Computed values

When Cs3AuSi4 (cesium gold silicide) in Pmmn, #59 is calculated with r²SCAN, the D_calc is 4.14 g/cm3, the signed distance to the hull of all other phases (positive above) is -33 meV atom⁻¹ and the energy of cohesion is 3.25 eV per atom.

We ran HSE on CaGe(BO3)2 in R-3, #148 and found that its theoretical energy gap is 6.66 eV.